{"compound": "HfTi2O6", "space_group": "C2, monoclinic", "method": "LAK", "remark": "doubtful: it includes the strain energy of another functional's geometry", "heat of formation [eV atom⁻¹]": -3.37}
{"compound": "BiSb3Se2Te4", "system": "sheet, +1% uniaxial strain along the shortest lattice vector", "method": "DFT-PBEsol", "conduction band minimum below the vacuum level [eV]": 4.51}
{"compound": "LaScO3", "space_group": "P3m1", "method": "SevenNet-l3i5 (machine-learned potential)", "remark": "without LO-TO splitting", "maximum zone-center phonon frequency (no LO-TO splitting) [cm^-1]": 559}
{"compound": "Sb2Te2S", "space_group": "R3m", "method": "PBE+D3(BJ)", "CBM effective mass [m_0]": 0.14}
{"compound": "Zr2InS3", "space_group": "P-3m1, trigonal", "system": "+0.8% isotropic strain within the (10-10) plane", "method": "PET-OMAD-S (machine-learned potential)", "E_strain [meV per atom]": 0.635, "direction-averaged in-plane stress σ_ip (positive for tension) [GPa]": 0.574}
{"compound": "Sr2PbTiO6", "space_group": "I4/m", "method": "SevenNet-l3i5 (machine-learned potential)", "remark": "without LO-TO splitting", "maximum zone-center phonon frequency (no LO-TO splitting) [cm^-1]": 704}
{"compound": "BiSbSeTe2", "space_group": "C2/m, monoclinic", "system": "67% unlike-species pairs, C2/m ordering", "method": "r²SCAN+rVV10", "remark": "doubtful: it includes the strain energy of another functional's geometry", "ΔE relative to the C2/m ordered structure (56% unlike pairs) [meV per atom]": 0.429}
{"compound": "W3Mo3B2P2", "space_group": "Amm2, orthorhombic", "system": "+1% isotropic strain within the (001) plane", "method": "DFT-PBEsol", "DOS near E_F (about ±0.2 eV) [states/eV per atom]": 0.548, "E_strain [meV per atom]": 3.466, "direction-averaged in-plane stress σ_ip (positive for tension) [GPa]": 4.298}
{"compound": "Sc2GaN3", "space_group": "P4/mmm, tetragonal", "system": "lattice parameters set to Sc2AlN3 values", "method": "DFT-r2SCAN", "calculated energy band gap [eV]": 0.58}
{"compound": "WMo", "space_group": "R-3m", "system": "at 9 GPa", "method": "DFT-PBE", "remark": "doubtful: the k-mesh, or the interpolation on it, may be too coarse", "DOS near E_F (about ±0.2 eV) [states/eV per atom]": 0.779, "average v_F [10⁵ m/s]": 6.674}
{"compound": "KCo2In9", "space_group": "P6/mmm", "system": "at 2 GPa", "method": "DFT-PBE", "remark": "without LO-TO splitting", "maximum zone-center phonon frequency (no LO-TO splitting) [cm^-1]": 256}
{"compound": "VW", "space_group": "Cmmm, orthorhombic", "method": "revPBE", "Fermi-level density of states [states/eV per atom]": 0.991, "average v_F [10⁵ m/s]": 4.574}